Computed values

## +3.0% in-plane-strained GaN(0001) surface covered with H apart from the reacting site, reaction NH3(g) + CH3* → NH2* + CH4(g) (exchange with a surface group; the molecule's H atom bonds to the surface group's C atom, and the rest of the molecule stays on the surface) at a surface Ga atom, 0.75 ML H coverage, H on an adjacent Ga, 1.11 nm² surface cell
r2SCAN+rVV10 results
remark: not checked against measurements
ΔE_ads before reaction (negative if bound): -1.92 eV
reaction energy ΔE, separated reactants → separated products: -0.60 eV
energy change from separated reactants to products still adsorbed on the surface: -0.69 eV
desorption energy E_des (gaseous product): 0.09 eV

## clean (110) surface of In0.5Ga0.5As, Cl atom (in Cl3Si; bonded to Si; one of 3 alike) of reacted SiCl4 (split into Cl3Si (on As) and Cl (on Ga)), areal coverage of 0.69 per square nanometer
HSE06 ΔSCF on r2SCAN+rVV10 geometries results
remark: its lab check passed, but had no case like this; the alloy is an ordered stand-in; other products may be lower
Cl 2p3/2 core-level binding energy (CLBE, from the surface's pre-adsorption vacuum level, aligned to one measured peak): 204.88 eV

## elementary step cyclo[CCHCH(O)CHCH]* → cyclo[CCCHCH(O)CH]* + H* on the Rh(100) surface
rev-vdW-DF2 results
remark: this method missed its lab check
barrier height from the adsorbed reactant to the transition state: 0.59 eV

## tetragonal niobium nitride Nb4N3 [I4/mmm, tetragonal], palladium substituting for niobium, most stable of the symmetry-inequivalent sites, chemical-potential limits from the pure elements or the onset of spontaneous vacancies, other compounds neglected
r2SCAN meta-GGA results
remark: not checked against measurements
solution energy of Pd under Nb-rich conditions, relative to bulk Pd: 2.37 eV
solution energy of Pd under N-rich conditions, relative to bulk Pd: 0.74 eV

## amorphous In-Ga oxide (In:Ga = 1:1), O atom (of a hydroxyl; neighbours In at 2.14 Å (which has 5 O), In at 2.19 Å (5 O), In at 2.34 Å (5 O); H at 1.020 Å; 1.02 Å from the defect) at interstitial H (charge -1; as a hydroxyl; nearest metals Ga at 2.5 Å, In at 2.5 Å, In at 2.7 Å, In at 2.7 Å and In at 2.8 Å)
r2SCAN ΔSCF results
remark: a learned potential made the glass; it may ionize in a larger cell; metals trap two of the electrons, and in HSE06 such forms are almost never as stable as charge +1; includes a lasting rearrangement of the glass; without the cell's charged background, about 0.2 eV higher per unit of positive charge
O 1s XPS binding energy shift vs. the mean over O atoms in the defect-free film: 1.00 eV

## calcium- and zirconium-codoped wurtzite GaN, with 16.7% and 16.7% of cation sites occupied, respectively, film orientation (0001), -2% biaxial strain, single quasi-random Ga32Ca8Zr8N48 supercell, mono-domain
DFT-LDA results
remark: the same calculation in r2SCAN+rVV10 missed its lab check
piezoelectric modulus d33,f of a laterally clamped film along the surface normal: 3.80 pm/V

## the reaction 3 Al(C2H5)3(g) + 2 Ni(CO)4(g) → Ni2Al3(s) + 9 C2H4(g) + 8 CO(g) + 9/2 H2(g)
r2SCAN+rVV10//rev-vdW-DF2 results
remark: this method missed its lab check, putting depositions too far uphill
ΔEel for the reaction: 11.68 eV
Gibbs reaction energy at 200 °C, all gases at 1 bar each: -0.17 eV
Gibbs reaction energy at 300 °C, all gases at 1 bar each: -2.30 eV
Gibbs reaction energy at 400 °C, all gases at 1 bar each: -4.40 eV

## 3C-SiC, nickel substituting for silicon, 3C polytype, charge 0, spin 1, about Cs symmetry, nucleus: Si with 4 C at 1.88 to 1.90 Å, 3.09 Å from the atom with the most spin
HSE06 hybrid DFT results
atomic spin population (Voronoi partitioning): 0.003 electrons
s-projected spin magnetization within the atom's PAW sphere: 0.002 electrons
p contribution to the site's PAW-sphere spin magnetisation: 0.003 electrons
d-projected spin magnetization within the atom's PAW sphere: -0.002 electrons

## (2×2)-O/Ru(0001) (0.25 ML, hcp hollow), Mo atom (bonded to 4 N, and to O and Ru of the surface) of intact adsorbed Mo(NtBu)2(NMe2)2, areal coverage of 0.57 per square nanometer
r2SCAN on r2SCAN+rVV10 geometries results
Bader effective charge of molybdenum in the ground state: 2.13 e
atoms-in-molecules (AIM) charge on Mo with the core vacancy present and its charge counted: 1.67 e
Bader electrons gained by the adsorbate upon core-hole creation (overestimates the charge transfer): 1.11

## Ir-for-Si substitution at one site in the top plane of the Si-terminated C49-TiSi2(021) surface, a<c<b cell choice
r2SCAN+rVV10 on rescaled rev-vdW-DF2 geometries results
remark: the same calculation in rev-vdW-DF2 missed its lab check on pure metals; the real surface would probably be partly covered by its own adatoms
formation energy of substitutional Ir on the Si site (referenced to the elemental solids): 0.76 eV
impurity segregation energy, E(this site) − E(same site type 5.4 Å deep): -0.13 eV

## As2Se3 in the amorphous state, reaction As-As + H2 → As-H + H-As of one molecule with one As-As bond, at one 2.54 Å bond picked for a low product, with the attacked As bonded to 2 Se and 1 As, and the leaving As to 2 Se and 1 As at angles of 84° and 114° to the bond, before the molecule comes
r2SCAN+rVV10 results
remark: a learned potential made the glass
Bader effective charge of the As being attacked: 0.32 e
net Bader charge on the departing As: 0.35 e

## Si2N2O [Cmc21], Pd migration by the interstitial mechanism, path: the lowest for long-range travel along one line, charge +1
DFT (PBEsol) results
remark: a rival form or path lies close; not checked against measurements
migration volume (positive if pressure raises the barrier): 6.2 Å^3